Bi10MnTe7 in C2/m
functional: r2SCAN+rVV10
maximum magnetic moment on an individual atom: 4.50 Bohr magnetons
magnetisation μ0M: 0.00 T
Fermi-level spin polarization magnitude: 0.00 %
min(E_non-FM) − EFM: -17 meV per magnetic atom

Hf3Ti2Si3 in P63/mcm
functional: r²SCAN
remark: the magnetic order is undecided
maximum magnetic moment on an individual atom: 0.20 Bohr magnetons
magnetisation μ0M: 0.00 T
Fermi-level spin polarization magnitude: 0.00 %
min(E_non-FM) − EFM: -1 meV per magnetic atom